Computed values

Within DFT (r2SCAN), a neutral Ga vacancy (site 2 of 2) in GaAlP2 [P1] (32-atom cell) (remark: doubtful: the moment doesn't fit the electron count, so bands are partly filled on this k-mesh) is found to have a total magnetic moment per cell of 2.89 Bohr magnetons and a largest local spin magnetic moment μ_spin of 0.230 Bohr magnetons. Within DFT-PBE, intermetallic Ni4MnAl3 [No. 229] (remark: not the ground state; doubtful: it includes the strain energy of another functional's geometry) is found to have a formation energy of -0.49 eV per atom. Within DFT-PBE, FeNi2GaN (iron nickel gallium nitride) [No. 123] is found to have a mean atomic volume of 10.9 Å³/atom. Within DFT (r2SCAN), chalcopyrite silver indium ditelluride (110) (4.5 Å thin film) is found to have an EA of 3.68 eV. Within DFT-PBEsol, Mg6Te5Se [No. 157] is found to have a hole eff. mass (directional harmonic avg.) of 0.458 m₀, a modulus of rigidity (Hill average) of 11.61 GPa, an aggregate Young's modulus Y (VRH) of 31.61 GPa, a highest Γ-point phonon frequency of the simulation cell of 279.1 1/cm, an E_mix (ref. MgTe and MgSe, both P63mc) of 5.036 meV per atom and a VRH Poisson's ratio of 0.362. ordered Cs2.5Rb0.5OBr [No. 139] was studied in MACE-MPA-0 (machine-learned potential), where its incompressibility equals 19 GPa. Within PBE+D3(BJ), a sheet of WMoS2Te2 [Cm] (3 layers) is found to have an average distance from each atom to its closest neighbor of 2.512 Å, a thickness d from the bottommost to the topmost atom of 16.35 Å and an average spacing between neighboring layers of 6.475 Å. Zn4SnGeSi2N8 [P1] was studied in DFT-PBE, where its calculated density equals 5.533 g/cm³, its average distance from each atom to its closest neighbor equals 1.873 Å, its cell parameter a equals 5.232 Å, its b equals 5.483 Å, its unit-cell edge length c equals 6.497 Å and its average distance from Ge to its 4 nearest neighbors equals 1.880 Å. Sn2GeSi [P3m1] was studied in rev-vdW-DF2, where its N(E) within ~0.4 eV of E_F equals 0.148 states/eV per atom. ordered Ga0.5Al0.5N (11-20) [No. 156] (7.9 Å thin film) was studied in DFT-PBE, where its ionization potential (IP) equals 5.68 eV. Mg3ZnGe4O12 [C2] was studied in DFT (r2SCAN) (remark: doubtful: it includes the strain energy of another functional's geometry), where its E_mix (ref. MgGeO3 and ZnGeO3, both C2/c) equals 0.790 meV per atom. Within revPBE, ordered In0.75Al0.25P (010) [No. 8] (6.2 Å thin film) is found to have an ionization potential (IP) of 5.22 eV. Within PBE+D3, the (100) surface of CuInSe2 [Pmn21] (8.3 Å film) (remark: doubtful: it includes the strain energy of another functional's geometry) is found to have an E_surf of 0.56 J/m². Within HSE06@PBE, thortveitite-type YDS is found to have a calculated minimum direct energy gap of 6.583 eV. Within DFT (r2SCAN), Al2InNP2 [No. 6] is found to have a calculated E_gap of 0.51 eV. Cu substituting for Au in AuSb2 [Pa-3] (1 in 8) was studied in DFT (r2SCAN), where its substitution energy E_sub equals 0.46 eV.